DFT results

## reaction Ru(hfac)2(CO)2* → Ru(hfac)2(CO)* + CO* on Ru(0001) precovered with 12.6 Si per nm², 1.59 nm² cell, hfac: hexafluoroacetylacetonate
RPBE//rev-vdW-DF2 results
remark: the layer has a lower arrangement that the search missed; the surface itself rearranges; the search may have missed a lower arrangement of the layer; it binds differently on the clean surface
ΔE_a,app (covered − clean), with gas-phase reference states: 1.74 eV